Computed values

C₁₇H₁₂Br₂N₄O₂S (space group P-1) / r2SCAN+rVV10 / theoretical bandgap: 2.98 eV
Ag₇Au₃Sb (space group P3m1) / r2SCAN meta-GGA / theoretical bandgap: 0.00 eV
CsAuS (space group Cmcm) / GW (G0W0@r2SCAN) / theoretical bandgap: 3.44 eV
K₂NaOI (space group P4/mmm) / r2SCAN+rVV10 / theoretical bandgap: 1.74 eV
Ni₂MnTe₃ (space group C2/m) / HSE06 hybrid DFT / theoretical bandgap: 0.00 eV
Sn₂SeS (space group R-3m) / HSE06 hybrid DFT / theoretical bandgap: 0.00 eV
monoclinic Cr₃Se₄ / HSE06 hybrid DFT / theoretical bandgap: 0.00 eV
quadruple perovskite SrCu₃Sn₄O₁₂ / HSE06 hybrid DFT / theoretical bandgap: 3.08 eV
Ti₂MnPt (space group P4/mmm) / r2SCAN meta-GGA / theoretical bandgap: 0.00 eV
Mn₃As (space group I4mm) / r2SCAN meta-GGA / theoretical bandgap: 0.00 eV
Sr₅ZnIn₂ (space group Pbam) / r2SCAN meta-GGA / theoretical bandgap: 0.00 eV
C8H20S2Si2 (space group P-1) / HSE06 hybrid DFT / theoretical bandgap: 5.34 eV